trigonal Bi₃Ga₂Te₃Cl₉ (space group P3m1) | r²SCAN+D4 | formation energy -0.89 eV/atom
tetragonal K₂NaAuH₅ (space group I4/mcm) | DFT (r2SCAN) | formation energy -0.15 eV/atom
orthorhombic SrV₂O₅ (space group Pmmn) | r²SCAN+U | formation energy -2.81 eV/atom
tetragonal ZnNi₂F₆ (space group P4₂/mnm) | DFT (r2SCAN) | formation energy -2.37 eV/atom
CrTcF8 (space group C2/c) | DFT (r2SCAN) | formation energy -2.49 eV/atom
Pb2Hg3CrO8 (space group P21/c) | r²SCAN+rVV10 | formation energy -1.17 eV/atom
K3Co4F13 (space group I4/mmm) | DFT (r2SCAN) | formation energy -2.48 eV/atom
trigonal Ba₆Tm₂S₉ (space group P-31c) | DFT (r2SCAN) | formation energy -2.36 eV/atom
monoclinic C₆N₄Cl₄ (space group C2/m) | r²SCAN+D4 | formation energy 0.02 eV/atom
LuMgO(BO3) (space group C2/m) | DFT (PBE) | formation energy -2.90 eV/atom
tetragonal Ce₂SbO₂ (space group I4/mmm) | DFT (r2SCAN) | formation energy -2.92 eV/atom
tetragonal Be₂AlF₇ (space group I4/mmm) | DFT (r2SCAN) | formation energy -3.54 eV/atom
hexagonal barium platinate (space group P6₃/mmc) | DFT (PBE) | formation energy -1.50 eV/atom
MnPdF4 (space group Cmmm) | hybrid DFT (HSE06) | formation energy -2.16 eV/atom
cubic ScCo₂In (space group Fm-3m) | DFT (PBE) | formation energy -0.23 eV/atom
orthorhombic KBaHgBi (space group Pbcm) | DFT (r2SCAN) | formation energy -0.70 eV/atom
hexagonal MnPtGa | DFT (PBE) | formation energy -0.43 eV/atom
tetragonal Li₂SrGeS₄ (space group I-42m) | DFT (r2SCAN) | formation energy -1.44 eV/atom
BSe (space group R-3m) | DFT (r2SCAN) | formation energy -0.22 eV/atom
orthorhombic Cr₂(HF₂)F₅ (space group Aem2) | r²SCAN+U | formation energy -2.75 eV/atom
tetragonal LiCrVF₆ (space group P4₂nm) | DFT (PBE) | formation energy -2.70 eV/atom
cubic BaCe₃N (space group Pm-3m) | DFT (PBE) | formation energy -0.27 eV/atom
CuCoO2(OH)2 (space group Pm) | r²SCAN+rVV10 | formation energy -1.06 eV/atom
rhombohedral MgScAlO₄ (space group R3m) | DFT (r2SCAN) | formation energy -3.36 eV/atom